DFT results

With GGA-PBEsol, we obtain for RbTaOIBr3 (P1) (remark: doubtful: it includes the strain energy of another functional's geometry) an enthalpy of mixing ΔH_mix from the C2 end members RbTaOBr4 and RbTaOI4 of 3.046 meV/atom.